Computed values

compound, case, theory, remark, "E_th (thermochemical, 0 K) [eV]"
gas-phase dissociative electron attachment e⁻ + nPr → CH3CH2CH + H⁻, parent molecule: propyl radical, ωB97M-V//ωB97X-D3(BJ), not checked against measurements; a ground state's spin is unsure, 3.85
gas-phase dissociative ionization e⁻ + Ru(iPrCp)2 → Ru(iPrCp)⁺ + iPrCp + 2 e⁻, -, r²SCAN-D4//ωB97X-D3(BJ), not checked against measurements, 11.34
dipolar dissociation (DD) channel e⁻ + RuH₂(CO)₂ → H⁻ + [RuH(CO)₂]⁺ + e⁻ (gas phase), -, B2GP-PLYP-D3(BJ)//ωB97X-D3(BJ), not checked against measurements, 9.84
electron-attachment-induced fragmentation of vapor-phase Ir(O)H into IrH⁻ and neutral O, -, B2GP-PLYP-D3(BJ)//ωB97X-D3(BJ), not checked against measurements; spin-contaminated, 3.67
gas-phase DI channel e⁻ + InCl₃(NH₃) → 2e⁻ + InCl₂(NH₃)⁺ + Cl, -, r²SCAN-D4//ωB97X-D3(BJ), not checked against measurements, 11.02
the gas-phase dissociative ionization e⁻ + Ta(SH)3 → Ta(SH)2⁺ (rearranged) + SH + 2 e⁻, -, r²SCAN-D4//ωB97X-D3(BJ), not checked against measurements; a ground state's spin is unsure; the neutral has a lower form, 9.98
the gas-phase dissociative electron attachment e⁻ + Ru(chd) → Ru⁻ + chd, "chd: 1,3-cyclohexadiene", r²SCAN-D4//ωB97X-D3(BJ), not checked against measurements; an atom's spin-orbit lowering may be too small, 1.61
the gas-phase ion-pair formation e⁻ + CBr2I → CBrI⁺ + Br⁻ + e⁻, -, ωB97M-V//ωB97X-D3(BJ), not checked against measurements, 7.59
electron-attachment-induced fragmentation of vapor-phase TaCl₃(OH) into TaCl₂(OH)⁻ and neutral Cl, -, ωB97M-V//ωB97X-D3(BJ), not checked against measurements, 3.33
dipolar dissociation (DD) channel e⁻ + NbOCl₂ → O⁻ + [NbCl₂]⁺ + e⁻ (gas phase), -, PBE0-D3(BJ)//ωB97X-D3(BJ), not checked against measurements, 13.79
dipolar dissociation (DD) channel e⁻ + PdO₂ → O⁻ + [PdO]⁺ + e⁻ (gas phase), -, B2GP-PLYP-D3(BJ)//ωB97X-D3(BJ), not checked against measurements; a ground state's spin is unsure, 9.96
gas-phase dissociative ionization e⁻ + SiCl2(NEtMe) → SiCl(NEtMe)⁺ + Cl + 2 e⁻, -, CCSD(T)//ωB97X-D3(BJ), not checked against measurements, 11.08
gas-phase dissociative electron attachment e⁻ + Mn(MeCp)(CO)3 → Mn(CO)3 + MeCp⁻, -, r²SCAN-D4//ωB97X-D3(BJ), not checked against measurements; the double hybrid and the other functionals disagree, 3.30
dissociative ionization of gaseous SbO(OH) into Sb(OH) + O⁺ + 2 e⁻ by electron impact, -, r²SCAN-D4//ωB97X-D3(BJ), not checked against measurements, 18.53
the gas-phase dissociative electron attachment e⁻ + SeHEt → SeEt + H⁻, -, ωB97M-V//ωB97X-D3(BJ), not checked against measurements, 2.40
the gas-phase dissociative electron attachment e⁻ + WOCl4(NHMe2) → WCl4(NHMe2) + O⁻, -, PBE0-D3(BJ)//ωB97X-D3(BJ), not checked against measurements, 4.22
gas-phase dissociative ionization e⁻ + CuCp → Cu⁺ + Cp + 2 e⁻, -, PBE0-D3(BJ)//ωB97X-D3(BJ), not checked against measurements, 10.13
gas-phase DI channel e⁻ + AlH₃(AsH₃) → 2e⁻ + AlH₂(AsH₃)⁺ + H, -, B2GP-PLYP-D3(BJ)//ωB97X-D3(BJ), not checked against measurements, 9.38
C₂H₃⁻ formation through loss of neutral CH₃ in DEA to gaseous C₃H₆, parent molecule: propene, PBE0-D3(BJ)//ωB97X-D3(BJ), not checked against measurements, 3.72
gas-phase ion-pair formation e⁻ + SnCl2(OtBu) → SnCl(OtBu)⁺ + Cl⁻ + e⁻, -, ωB97M-V//ωB97X-D3(BJ), not checked against measurements, 7.21
the gas-phase dissociative ionization e⁻ + Al(dmae) → Al⁺ + dmae + 2 e⁻, dmae: 2-dimethylaminoethoxo, PBE0-D3(BJ)//ωB97X-D3(BJ), not checked against measurements, 11.10
gas-phase dissociative electron attachment e⁻ + MoO(OMe) → MoO⁻ + OCH3, -, B2GP-PLYP-D3(BJ)//ωB97X-D3(BJ), not checked against measurements; a ground state's spin is unsure, 3.59
gas-phase ion-pair formation e⁻ + SiMe(OEt) → SiMe⁺ + OEt⁻ + e⁻, -, CCSD(T)//ωB97X-D3(BJ), not checked against measurements, 10.11
the gas-phase dissociative ionization e⁻ + TaF4(OtBu) → TaF3(OtBu) + F⁺ + 2 e⁻, -, ωB97M-V//ωB97X-D3(BJ), not checked against measurements, 23.50